r2SCAN+rVV10//rev-vdW-DF2 gives SiF-covered Rh(100) (periodic surface cell of 1.16 square nanometres) a mean formation energy per adsorbate at 0.9 per nm², referenced to HF(g), SiH₄(g) and H₂(g) of -4.13 eV, a mean formation energy per adsorbate at 5.2 per nm², referenced to HF(g), SiH₄(g) and H₂(g) of -4.22 eV, a mean formation energy per adsorbate at 7.7 per nm², referenced to HF(g), SiH₄(g) and H₂(g) of -4.17 eV, a mean formation energy per adsorbate at 10.3 per nm², referenced to HF(g), SiH₄(g) and H₂(g) of -3.95 eV, a mean formation energy per adsorbate at 11.2 per nm², referenced to HF(g), SiH₄(g) and H₂(g) of -3.82 eV and a mean formation energy per adsorbate at 12.0 per nm², referenced to HF(g), SiH₄(g) and H₂(g) of -3.68 eV. rev-vdW-DF2 gives an adlayer of CH3O on Si/Ti-terminated Ti5Si3(0001) (1.44 nm² cell) (remark: not checked against measurements; the program warned about an electronic state) a mean formation energy per adsorbate at 0.7 per nm², referenced to CH₄(g), H₂O(g) and H₂(g) of -1.49 eV, a mean formation energy per adsorbate at 2.8 per nm², referenced to CH₄(g), H₂O(g) and H₂(g) of -1.14 eV, a mean formation energy per adsorbate at 3.5 per nm², referenced to CH₄(g), H₂O(g) and H₂(g) of -0.96 eV, a mean formation energy per adsorbate at 4.2 per nm², referenced to CH₄(g), H₂O(g) and H₂(g) of -0.84 eV and a mean formation energy per adsorbate at 5.6 per nm², referenced to CH₄(g), H₂O(g) and H₂(g) of -0.66 eV. RPBE//rev-vdW-DF2 predicts that an adlayer of CuCp on Al/Cu-terminated θ-CuAl2(101) (periodic surface cell of 1.41 square nanometres) (remark: not checked against measurements; at best metastable in rev-vdW-DF2) has an average formation energy per adsorbed species at 2.8 per square nanometre, referred to solid copper and the gases CH₄ and H₂ of 6.69 eV. optB88-vdW//rev-vdW-DF2 gives adsorbed OH on Al/Cu-terminated η2-CuAl(001), axes b < c < a (periodic surface cell of 1.23 square nanometres) (remark: not checked against measurements; the surface itself rearranges; lies above a mixture of thinner and denser layers in rev-vdW-DF2) an adlayer formation energy per adsorbate at 2.4/nm², with gaseous H₂O and H₂ as reference states of -1.61 eV. optB88-vdW//rev-vdW-DF2 predicts that a layer of adsorbed NH₂ on Al-terminated D0₂₃-ZrAl₃(110) (periodic surface cell of 1.47 square nanometres) (remark: not checked against measurements; the surface itself rearranges; lies above a mixture of thinner and denser layers in rev-vdW-DF2) has an adlayer formation energy per adsorbate at 8.2/nm², with gaseous NH₃ and H₂ as reference states of -0.93 eV. r2SCAN+rVV10//rev-vdW-DF2 gives NH₂ adlayer on the Al-terminated NiAl (100) facet (periodic surface cell of 1.0 square nanometres) (remark: not checked against measurements; at best metastable in rev-vdW-DF2; a forced packing, past saturation) an adlayer formation energy per adsorbate at 14.1/nm², with gaseous NH₃ and H₂ as reference states of -0.74 eV. rev-vdW-DF2 predicts that an adlayer of Al(CH3) on Al/Ru-terminated RuAl(110) (1.01 nm² cell) (remark: not checked against measurements; lies above a mixture of thinner and denser layers in rev-vdW-DF2) has an average formation energy per adsorbed species at 2.0 per square nanometre, referred to solid aluminum and the gases CH₄ and H₂ of -1.11 eV, an average formation energy per adsorbed species at 3.9 per square nanometre, referred to solid aluminum and the gases CH₄ and H₂ of -1.18 eV and an average formation energy per adsorbed species at 5.9 per square nanometre, referred to solid aluminum and the gases CH₄ and H₂ of -1.24 eV.